Computed values

crystal, symmetry, case, theory, remark, surface energy [J/m²], lab value
(100) InAl2PAs2 surface, #44, 8.2-Å-thick slab, AM05, doubtful: it includes the strain energy of another functional's geometry, 0.66, -
chalcopyrite AgAlS2, I-42d, "(110) surface, 9.9 Å film", r²SCAN, doubtful: it includes the strain energy of another functional's geometry, 0.56, -
(110) Na2LiGaAs2 surface, #64, 13.9-Å-thick slab, MACE-MPA-0 (machine-learned potential), -, 0.51, -
TiW, P21/m, "(001) surface, 5.1 Å film", r²SCAN, -, 2.59, -
(10-10) wurtzite MgS surface, -, 3.5-Å-thick slab, PBEsol, -, 0.48, -
(11-20) wurtzite GaP surface, #186, 3.8-Å-thick slab, optB88-vdW, doubtful: it includes the strain energy of another functional's geometry, 0.74, "GaP (F-43m): surface energy 2 J/m² (single crystal, (111) face, indentation bend fracture)"
(11-20) CoNiSi4 surface, #166, 7.5-Å-thick slab, revPBE, doubtful: it includes the strain energy of another functional's geometry, 1.26, -
L11 NiCu, R-3m, "(10-10) surface, 5.0 Å film", EAM (force field), -, 2.83, -
(0001) hcp Pd surface, #194, 13.7-Å-thick slab, PBEsol, -, 1.57, "Pd (fcc, Fm-3m): mean surface energy 2.1 J/m²"
(11-20) InAl2P2As surface, #156, 4.0-Å-thick slab, PET-OMat-S (machine-learned potential), -, 0.51, -
(100) Ta4WC5 surface, #87, 3.5-Å-thick slab, PET-OMAD-S (machine-learned potential), -, 2.51, -
(10-10) ScInN2 surface, #166, 5.6-Å-thick slab, PBEsol, -, 2.58, -